Computed values

| Compound | Space group | Case | Theory | Remark | Result |
|---|---|---|---|---|---|
| rutile GeO2 | P42/mnm, #136 | Cd_Ge, charge -1, spin 1/2, about D2h symmetry, nucleus: Cd with 6 O at 2.07 to 2.11 Å, part of the defect and with the most spin | r²SCAN on HSE06 geometries | the isotropic part lacks core polarization | isotropic hyperfine parameter a(¹¹¹Cd) 310 MHz; anisotropic ¹¹¹Cd hyperfine coupling constant b (A∥ = a + 2b) 87.3 MHz |
| SiO2 α-quartz (0001) with 9.7 geminal Si–OH per nm², following replacement of 9.7 OH per nm² with Cl | - | one impact of a neutral 25 eV Ar atom, incident along the normal, aimed at a point 0.1 Å from the highest Si atom, on a line that passes 1.31 Å from Cl 1.5 Å above the top and 0.10 Å from Si at the top, slab at 0 K | r²SCAN molecular dynamics | not checked against measurements; one trajectory, not a mean | number of broken bonds remaining in the slab 0.00 |
| amorphous La2Hf2O7 | - | reaction Hf-O + H2 → Hf-H + H-O of one molecule with one Hf-O bond, at one 1.98 Å bond picked for a low transition state, with the attacked Hf bonded to 6 O, and the leaving O to 1 Hf and 2 La at angles of 106° and 128° to the bond, before the molecule comes | r²SCAN+rVV10 | a learned potential made the glass | q_Bader(attacked Hf) 2.57 e; Bader charge on the leaving O atom -1.34 e |
| aqueous cleavage of the Sn-O bond of Sn(CH3)2(OH)-OSn(OH)2CH3 (a cluster model of a tin-oxo resist) by OH⁻ | - | 3 further explicit waters, etchant at 1 mol/L, hydrolysis | r²SCAN-D4/SMD//B3LYP-D4 | this method missed its lab check; the change with temperature is unreliable; rough, as its top isn't a saddle; the metal has fewer neighbors than in many solids, so may react far more easily than its film; the metal may hold too few waters; ωB97M-V's barriers on metals are below measured ones; forms with a further bridge, which can be much lower, were left out | log₁₀(k_TST/s⁻¹) per bond (80 °C, [etchant] = 1 M) 10.6 |
| ZrSi2 | Cmcm, #63 | Li_Si, the lowest of the inequivalent sites, rich limits set by the pure elements or spontaneous vacancies, ignoring other compounds | PBEsol on r²SCAN geometries | not checked against measurements | heat of solution of bulk lithium at the Zr-rich limit -0.63 eV; heat of solution of bulk lithium at the Si-rich limit 0.51 eV |
| amorphous InGaZnO_x (In/Ga/Zn molar ratio 1/1/2) | - | O atom (bonded to 2 In and 2 Zn at 1.97 to 2.16 Å), defect-free, quenched sample 7 | LAK on r²SCAN geometries | such values missed their lab check; a learned potential made the glass; the sign means little, as η is near 1 | ¹⁷O QCC (C_Q) -2.74 MHz |
| InGaZnO4 (amorphous, low density, 5.53 g/cm³) | - | O atom (bonded to 2 In, 1 Ga and 1 Zn; 3.93 Å from the defect) at an O vacancy with one H 2.7 Å away (charge -1; as H on metal; the missing O was bonded to 2 In and 1 Zn; the metals nearest to the vacant site are Zn at 1.7 Å, In at 1.7 Å, In at 2.3 Å, Zn at 3.2 Å and In at 3.3 Å) | LAK on r²SCAN geometries | such values missed their lab check; a learned potential made the glass; metals trap two of the electrons, and in HSE06 such forms are almost never as stable as charge +1 | ¹⁷O QCC (C_Q) 1.33 MHz |
| c-In2O3 | - | Zn_In-V_O complex, in its lowest form at each charge | hybrid DFT (HSE06) | not checked against measurements | lowest eigenvalue of the elastic dipole tensor in charge state +1, with the Fermi level at the VBM (positive for lattice expansion) -4.8 eV; median eigenvalue of Pij for q = +1 and EF = Ev (positive = lattice expansion) -1.0 eV; highest principal component of the elastic dipole tensor, P_max (charge state +1, Fermi level at the valence band maximum, positive for expansion of the host) 0.8 eV |
| amorphous InGaZnO_x (In/Ga/Zn molar ratio 2/3/1) | - | Zn atom (bonded to 4 O; to 5 O without the defect; 2.37 Å from the defect) at an O vacancy (charge 0; the missing O was bonded to 2 In, 1 Ga and 1 Zn; nearest metals In at 1.9 Å, Ga at 2.2 Å, Zn at 2.4 Å, In at 2.8 Å and Ga at 3.5 Å) | LAK on r²SCAN geometries | such values missed their lab check; a learned potential made the glass | nuclear quadrupole coupling constant C_Q of ⁶⁷Zn 32.6 MHz |
| cubic Sc2O3 | - | Mg_Sc-V_O complex, in its lowest form at each charge | DD-r²SCAN | the supercell may bias an open shell's anisotropy; not checked against measurements | lowest principal value of the force dipole tensor at defect charge q = 0 (positive when it dilates the crystal) -3.3 eV; middle principal value of the elastic dipole tensor Pij at q = 0 (positive = expands the crystal) -2.0 eV; largest principal value of the elastic dipole tensor in charge state 0 (positive for lattice expansion) -0.4 eV |
| amorphous indium-gallium oxide (1:1 In:Ga) | - | Ga atom (bonded to 4 O; 2.87 Å from the defect) at an O vacancy (charge +2; the missing O was bonded to 3 Ga; nearest metals Ga at 2.2 Å, Ga at 2.2 Å, Ga at 2.8 Å, Ga at 2.9 Å and Ga at 3.5 Å) | DFT (r2SCAN) | such values missed their lab check; a learned potential made the glass | ⁷¹Ga quadrupolar coupling constant C_Q 7.8 MHz; EFG tensor asymmetry 0.85 |
| H_i near the a-HfO2/a-In2O3 interface | - | 3.4 Å into the amorphous HfO2 from interface 1, bonded to 1 O at charge +1, bonded to 2 Hf at charge -1 | DFT (r2SCAN) | one site in one model; one charge is only metastable; not converged with the cell's size; its depth differs with its charge; the same calculation in HSE06 missed its lab check | (+1/-1) charge transition level above the a-In2O3 VBM 2.69 eV |